* Sn2TaNbO7 in Cm, +3% axial strain in the [001] direction: DFT-PBEsol lowest optical-branch frequency at the BZ center (negative for an imaginary mode) 50.38 cm⁻¹, mean high-frequency relative permittivity 6.459, orientationally averaged refractive index in the long-wavelength limit 2.542